DFT results

* cubic V3Si(210): RPBE (remark: on (210), with the saddle 1.91 eV below the gas) barrier to splitting gaseous N2 in RPBE 0.00 eV
* Sc12ZrAl3 (P-6m2), (10-11) surface: RPBE (remark: on the second side of (10−11), with the saddle 2.77 eV below the gas) barrier to splitting gaseous N2 in RPBE 0.00 eV
* trigonal Eu2In3Al(0001) (P3m1): RPBE (remark: on the Eu side of (0001), next to Al and Eu) barrier to splitting gaseous N2 in RPBE 1.33 eV, barrier to splitting adsorbed N2 in RPBE 1.64 eV, transition-state energy for splitting N2 in RPBE 1.327 eV
* tetragonal LaCu2Ge2(100) (I4/mmm): RPBE (remark: on (100), next to Cu, Ge and La) barrier to splitting gaseous N2 in RPBE 1.23 eV, barrier to splitting adsorbed N2 in RPBE 1.51 eV, transition-state energy for splitting N2 in RPBE 1.23 eV, energy of N2's fragments side by side in RPBE 0.45 eV
* LaNiIn4 (Cmcm), (112) surface: RPBE (remark: on (112), next to In, La and Ni) barrier to splitting gaseous N2 in RPBE 1.49 eV, barrier to splitting adsorbed N2 in RPBE 1.92 eV, transition-state energy for splitting N2 in RPBE 1.485 eV, energy of N2's fragments side by side in RPBE 0.28 eV
* orthorhombic La4P3Se(010) (Cmmm): RPBE (remark: on the La2PSe side of (010), next to La and P) barrier to splitting gaseous N2 in RPBE 2.63 eV, energy of N2's fragments side by side in RPBE 0.58 eV
* tetragonal Ti5Al11(114) (P4mm): RPBE (remark: on the second side of (114), with the saddle 0.45 eV below the gas) barrier to splitting gaseous N2 in RPBE 0.00 eV
* Mn2Fe3Al4 (P-3m1), (10-13) surface: RPBE (remark: on (10−13), next to Al, Fe and Mn) barrier to splitting gaseous N2 in RPBE 1.21 eV, energy of N2's fragments side by side in RPBE -1.56 eV, transition-state energy for splitting N2 in RPBE 1.206 eV
* monoclinic TiMn3(110) (Cm): RPBE (remark: on the Ti2Mn side of (110), nearest to Mn) barrier to splitting gaseous N2 in RPBE 0.07 eV
* V2AlC MAX phase(10-10): RPBE (remark: on (10−10), next to Al and V) barrier to splitting gaseous N2 in RPBE 0.42 eV, barrier to splitting adsorbed N2 in RPBE 0.79 eV, transition-state energy for splitting N2 in RPBE 0.423 eV, energy of N2's fragments side by side in RPBE -1.64 eV
* cubic WPt(111) (Fd-3m): RPBE (remark: on the W3Pt side of (111), nearest to W) barrier to splitting gaseous N2 in RPBE 0.05 eV
* tetragonal MgTi4N5(001) (I4/m): RPBE (remark: on (001), next to N and Ti) barrier to splitting gaseous N2 in RPBE 4.20 eV, transition-state energy for splitting N2 in RPBE 4.199 eV, energy of N2's fragments side by side in RPBE 3.10 eV